Simulation summary

* Sr₂AgAuNi₂Si₄ (C222): rev-vdW-DF2 (remark: doubtful: it includes the strain energy of another functional's geometry) heat of formation -0.4 eV per atom
* intermetallic SrCuAl₃ (Fmm2): AM05 DOS near EF (about ±0.4 eV) 0.386 states/eV per atom